Computed values

compound  space group  functional  result
monoclinic Co3(C2O4)(SeO3)2  C2/m  r2SCAN+U  root-mean-square displacement of selenium atoms along a at 298 K 0.080 Å; u_rms(Se) along b at 298 K 0.101 Å; r.m.s. amplitude of thermal vibration of Se along the c-axis at T = 298 K 0.084 Å; root-mean-square displacement of oxygen atoms along a at 298 K 0.091 Å; u_rms(O) along b at 298 K 0.120 Å; r.m.s. amplitude of thermal vibration of O along the c-axis at T = 298 K 0.106 Å
hexagonal Sr5V3O13  P6_3/m  r2SCAN  r.m.s. amplitude of thermal vibration of Sr along the c-axis at T = 298 K 0.085 Å; root-mean-square displacement of strontium perpendicular to the c axis at 298 K 0.102 Å; r.m.s. amplitude of thermal vibration of V along the c-axis at T = 298 K 0.079 Å; root-mean-square displacement of vanadium perpendicular to the c axis at 298 K 0.080 Å; r.m.s. amplitude of thermal vibration of O along the c-axis at T = 298 K 0.129 Å; root-mean-square displacement of oxygen perpendicular to the c axis at 298 K 0.126 Å
orthoenstatite-type magnesium metagermanate  -  r2SCAN  root-mean-square displacement of oxygen atoms along a at 298 K 0.077 Å; u_rms(O) along b at 298 K 0.080 Å; r.m.s. amplitude of thermal vibration of O along the c-axis at T = 298 K 0.081 Å
monoclinic FeTaTe3  P2_1/m  r2SCAN+rVV10  root-mean-square displacement of tellurium atoms along a at 298 K 0.102 Å; u_rms(Te) along b at 298 K 0.096 Å; r.m.s. amplitude of thermal vibration of Te along the c-axis at T = 298 K 0.097 Å